Computed values

According to PBE, NbTa$_7$ZrS (P4/nmm, #129) has a magnetic moment per atom of 0.00 μB/atom.